First-principles data

At the DFT-PBEsol level, rhombohedral ZrTiNi2Si2 [R3m] shows a shear modulus (Hill average) of 93.03 GPa, a Young's modulus (Hill average) of 234.7 GPa, an elastic constant C11 of 291.1 GPa, an elastic constant C12 of 99.01 GPa and an elastic constant C13 of 102.9 GPa.

According to r²SCAN+D3(BJ), triclinic C4H5N3Se [P-1] (pressure: 3 GPa) has a lattice constant a of 6.191 Å, a lattice constant b of 6.330 Å, a lattice constant c of 6.613 Å, a density of 2.384 g/cm³, a mean distance to the nearest neighbour of 1.185 Å and a shortest distance from N to its first shell of neighbours of 1.029 Å.

According to DFT-r2SCAN, CaOF [C2/m] (+1.2% biaxial strain in the (001) plane) has an energy relative to the unstrained cell of 1.703 meV/atom and a mean in-plane stress, positive in tension of 1.715 GPa.

At the PET-OMat-S (machine-learned potential) level, tetragonal VIr4Ni3 [I4/mmm] shows a volume of 13.0 Å³ per atom.